First-principles data

Ba₅AuN [C2/c]; r2SCAN; zz component of the N electric-field-gradient tensor in its principal axis system: -0.28 ×10²¹ V/m²; EFG asymmetry parameter η at the N site: 0.96; magnitude of the N quadrupole coupling constant: 0.136 MHz; highest N NQR frequency: 0.135 MHz
Rb2Gd4Ag4S9 [C2/m]; r2SCAN; zz component of the Rb electric-field-gradient tensor in its principal axis system: -2.15 ×10²¹ V/m²; EFG asymmetry parameter η at the Rb site: 0.51; magnitude of the Rb quadrupole coupling constant: 6.95 MHz; highest Rb NQR frequency: 3.62 MHz
BaSc₂Ge₃O₁₀ [P2₁/m]; r2SCAN; zz component of the Ba electric-field-gradient tensor in its principal axis system: 17.3 ×10²¹ V/m²; EFG asymmetry parameter η at the Ba site: 0.03; magnitude of the Ba quadrupole coupling constant: 98.7 MHz; highest Ba NQR frequency: 49.3 MHz; zz component of the Sc electric-field-gradient tensor in its principal axis system: -3.30 ×10²¹ V/m²; EFG asymmetry parameter η at the Sc site: 0.96
SrPtGa [P6₃/mmc]; r2SCAN; zz component of the Sr electric-field-gradient tensor in its principal axis system: -5.17 ×10²¹ V/m²; EFG asymmetry parameter η at the Sr site: 0.00; magnitude of the Sr quadrupole coupling constant: 38.1 MHz; highest Sr NQR frequency: 6.35 MHz; zz component of the Ga electric-field-gradient tensor in its principal axis system: 12.9 ×10²¹ V/m²; EFG asymmetry parameter η at the Ga site: 0.00
cubic CuIr₂S₄; r2SCAN; zz component of the Cu electric-field-gradient tensor in its principal axis system: 0.00 ×10²¹ V/m²; zz component of the S electric-field-gradient tensor in its principal axis system: -2.20 ×10²¹ V/m²; EFG asymmetry parameter η at the S site: 0.00; magnitude of the S quadrupole coupling constant: 3.70 MHz; highest S NQR frequency: 1.85 MHz
BaBiTeO₆ [P312]; r2SCAN; zz component of the Ba electric-field-gradient tensor in its principal axis system: -6.93 ×10²¹ V/m²; EFG asymmetry parameter η at the Ba site: 0.00; magnitude of the Ba quadrupole coupling constant: 39.5 MHz; highest Ba NQR frequency: 19.8 MHz; zz component of the Bi electric-field-gradient tensor in its principal axis system: 15.7 ×10²¹ V/m²; EFG asymmetry parameter η at the Bi site: 0.00
Hf₃MnIr₂ [Cmmm]; r2SCAN; zz component of the Mn electric-field-gradient tensor in its principal axis system: -1.19 ×10²¹ V/m²; EFG asymmetry parameter η at the Mn site: 0.02; magnitude of the Mn quadrupole coupling constant: 9.50 MHz; highest Mn NQR frequency: 2.85 MHz
K3NpV2S6 [C2/m]; r2SCAN; zz component of the V electric-field-gradient tensor in its principal axis system: 2.45 ×10²¹ V/m²; EFG asymmetry parameter η at the V site: 0.08; magnitude of the V quadrupole coupling constant: 3.08 MHz; highest V NQR frequency: 0.661 MHz
MnTaO₅ [Pnma]; r2SCAN+U; zz component of the Mn electric-field-gradient tensor in its principal axis system: 0.96 ×10²¹ V/m²; EFG asymmetry parameter η at the Mn site: 0.16; magnitude of the Mn quadrupole coupling constant: 7.65 MHz; highest Mn NQR frequency: 2.28 MHz; zz component of the Ta electric-field-gradient tensor in its principal axis system: 3.98 ×10²¹ V/m²; EFG asymmetry parameter η at the Ta site: 0.82
Rh5CuAl4 [P4/mmm]; r2SCAN; zz component of the Cu electric-field-gradient tensor in its principal axis system: 0.61 ×10²¹ V/m²; EFG asymmetry parameter η at the Cu site: 0.00; magnitude of the Cu quadrupole coupling constant: 3.23 MHz; highest Cu NQR frequency: 1.61 MHz
Mg₂ZnSn₂ [Ibam]; r2SCAN; zz component of the Mg electric-field-gradient tensor in its principal axis system: -0.18 ×10²¹ V/m²; EFG asymmetry parameter η at the Mg site: 0.36; magnitude of the Mg quadrupole coupling constant: 0.847 MHz; highest Mg NQR frequency: 0.248 MHz; zz component of the Zn electric-field-gradient tensor in its principal axis system: 0.96 ×10²¹ V/m²; EFG asymmetry parameter η at the Zn site: 0.42
YNbB3 [P21/m]; r2SCAN; zz component of the Y electric-field-gradient tensor in its principal axis system: -5.30 ×10²¹ V/m²; EFG asymmetry parameter η at the Y site: 0.26; zz component of the Nb electric-field-gradient tensor in its principal axis system: 7.73 ×10²¹ V/m²; EFG asymmetry parameter η at the Nb site: 0.23; magnitude of the Nb quadrupole coupling constant: 59.8 MHz; highest Nb NQR frequency: 9.93 MHz
Ca₂NiZn [Amm2]; r2SCAN; zz component of the Ni electric-field-gradient tensor in its principal axis system: 1.32 ×10²¹ V/m²; EFG asymmetry parameter η at the Ni site: 0.42; magnitude of the Ni quadrupole coupling constant: 5.18 MHz; highest Ni NQR frequency: 2.67 MHz; zz component of the Zn electric-field-gradient tensor in its principal axis system: -5.25 ×10²¹ V/m²; EFG asymmetry parameter η at the Zn site: 0.69
PaHBr2 [P63/mmc]; r2SCAN+rVV10; zz component of the H electric-field-gradient tensor in its principal axis system: -0.47 ×10²¹ V/m²; EFG asymmetry parameter η at the H site: 0.00; magnitude of the H quadrupole coupling constant: 0.033 MHz; highest H NQR frequency: 0.025 MHz; zz component of the Br electric-field-gradient tensor in its principal axis system: 1.61 ×10²¹ V/m²; EFG asymmetry parameter η at the Br site: 0.00
ScRuAl [Imma]; r2SCAN; zz component of the Sc electric-field-gradient tensor in its principal axis system: 0.57 ×10²¹ V/m²; EFG asymmetry parameter η at the Sc site: 0.66; magnitude of the Sc quadrupole coupling constant: 3.04 MHz; highest Sc NQR frequency: 0.621 MHz; zz component of the Ru electric-field-gradient tensor in its principal axis system: -13.8 ×10²¹ V/m²; EFG asymmetry parameter η at the Ru site: 0.36
Hf₂Rh₃Zn₂ [C2/m]; r2SCAN; zz component of the Hf electric-field-gradient tensor in its principal axis system: 17.6 ×10²¹ V/m²; EFG asymmetry parameter η at the Hf site: 0.14; magnitude of the Hf quadrupole coupling constant: 1435 MHz; highest Hf NQR frequency: 307 MHz; zz component of the Zn electric-field-gradient tensor in its principal axis system: -5.66 ×10²¹ V/m²; EFG asymmetry parameter η at the Zn site: 0.59
Cs₂PdTeS [Imm2]; r2SCAN+rVV10; zz component of the Cs electric-field-gradient tensor in its principal axis system: 8.10 ×10²¹ V/m²; EFG asymmetry parameter η at the Cs site: 0.61; magnitude of the Cs quadrupole coupling constant: 0.672 MHz; highest Cs NQR frequency: 0.138 MHz; zz component of the Te electric-field-gradient tensor in its principal axis system: -35.0 ×10²¹ V/m²; EFG asymmetry parameter η at the Te site: 0.19
Pd₂SbTe [P6̄m2]; r2SCAN; zz component of the Pd electric-field-gradient tensor in its principal axis system: -3.46 ×10²¹ V/m²; EFG asymmetry parameter η at the Pd site: 0.00; magnitude of the Pd quadrupole coupling constant: 55.2 MHz; highest Pd NQR frequency: 16.6 MHz; zz component of the Sb electric-field-gradient tensor in its principal axis system: 10.3 ×10²¹ V/m²; EFG asymmetry parameter η at the Sb site: 0.00
CsPbScF₆ [P312]; r2SCAN; zz component of the Sc electric-field-gradient tensor in its principal axis system: 0.84 ×10²¹ V/m²; EFG asymmetry parameter η at the Sc site: 0.00; magnitude of the Sc quadrupole coupling constant: 4.45 MHz; highest Sc NQR frequency: 0.953 MHz; zz component of the F electric-field-gradient tensor in its principal axis system: 2.48 ×10²¹ V/m²; EFG asymmetry parameter η at the F site: 0.73
α-K₂TaF₇; r2SCAN; zz component of the Ta electric-field-gradient tensor in its principal axis system: 14.1 ×10²¹ V/m²; EFG asymmetry parameter η at the Ta site: 0.48; magnitude of the Ta quadrupole coupling constant: 1079 MHz; highest Ta NQR frequency: 226 MHz
SrAu5Al3 [Cmcm]; r2SCAN; zz component of the Sr electric-field-gradient tensor in its principal axis system: 1.47 ×10²¹ V/m²; EFG asymmetry parameter η at the Sr site: 0.59; magnitude of the Sr quadrupole coupling constant: 10.9 MHz; highest Sr NQR frequency: 1.76 MHz
BaPbAl4O8 [Imm2]; r2SCAN; zz component of the Ba electric-field-gradient tensor in its principal axis system: -12.1 ×10²¹ V/m²; EFG asymmetry parameter η at the Ba site: 0.09; magnitude of the Ba quadrupole coupling constant: 68.8 MHz; highest Ba NQR frequency: 34.4 MHz; zz component of the Pb electric-field-gradient tensor in its principal axis system: 8.73 ×10²¹ V/m²; EFG asymmetry parameter η at the Pb site: 0.21
Ce₃Cu₄Sn₄ [Immm]; r2SCAN; zz component of the Cu electric-field-gradient tensor in its principal axis system: -1.63 ×10²¹ V/m²; EFG asymmetry parameter η at the Cu site: 0.79; magnitude of the Cu quadrupole coupling constant: 8.66 MHz; highest Cu NQR frequency: 4.75 MHz
Zr3FeAl3Ge2 [P-62m]; r2SCAN; zz component of the Al electric-field-gradient tensor in its principal axis system: -2.44 ×10²¹ V/m²; EFG asymmetry parameter η at the Al site: 0.17; magnitude of the Al quadrupole coupling constant: 8.64 MHz; highest Al NQR frequency: 2.58 MHz; zz component of the Ge electric-field-gradient tensor in its principal axis system: -4.99 ×10²¹ V/m²; EFG asymmetry parameter η at the Ge site: 0.01